First-principles data

Calculations on Ta incorporated on the Ti sublattice (next to 2 Au, 6 Ga and 4 Ti) in Ti6AuGa5 (space group Immm) (1/18 substitution) with r2SCAN yield an electronic density of states near the Fermi level (within about 0.4 eV) of 0.741 states/eV per atom.
Calculations on a titanium orthosilicate(100) slab (space group P-42_1m) (slab thickness = 4.4 Å) with TM yield a theoretical direct gap E_g,dir of 3.417 eV.